DFT results

SnSi₂ (#141) by PBEsol (remark: doubtful) → mixing enthalpy (reference states: Sn and Si, both in space group I41/amd) 83.74 meV per atom